First-principles data

Calculations on a free-standing (001) slab of nonpolar orthorhombic (Pbcn) HfO2 with 2 cation layers (indexed on a 4.9 × 5.7 × 5.2 Å cell, bare) with one-shot HSE06 on r2SCAN+rVV10 orbitals and geometries (remark: not checked against measurements; the film left that phase as it relaxed, and what it became depends on the search; the k-mesh can miss a band edge) yield an energy from the valence band maximum to the vacuum level (average of both surfaces) of 7.86 eV, an average electron affinity (EA) of the top and bottom surfaces of 2.07 eV and a calculated band gap (counting any surface states) of 5.8 eV. With one-shot HSE06 on r2SCAN+rVV10 orbitals and geometries, we obtain for a substrate-free ZrO2 film with a thickness of 6 cation layers, cut parallel to the (001) plane of the polar Pca21 crystal (polar axis c, with 1 × (O replaced by NH) on each face per 27 Å² cell, faces named by its polarization as cut) (remark: not checked against measurements; the film left that phase as it relaxed, and what it became depends on the search; sensitive to the arrangement of H; the k-mesh can miss a band edge) an ionization potential of the positively poled surface of 6.09 eV, an ionization potential (IP) of the negative polar face of 6.09 eV, an electron affinity E_vac − EC on the side with positive bound polarization charge of 2.02 eV, an electron affinity of the negative polar surface of 2.01 eV and a calculated band gap (counting any surface states) of 4.1 eV.